Simulation summary

According to vdW-DF3-opt2, KAgTe in P-6m2 has a bulk elastic modulus of 27 GPa.